Ti2MoAl5 (space group Pmm2) was studied in PBE (remark: doubtful: it includes the strain energy of another functional's geometry), where its formation energy equals -0.33 eV/atom.